{"compound": "Ta2VB4", "space_group": "Immm", "method": "DFT-r2SCAN", "magnetization M [μB/atom]": 0.0}
{"compound": "LaY2", "space_group": "C2/m", "method": "DFT-r2SCAN", "magnetization M [μB/atom]": 0.0}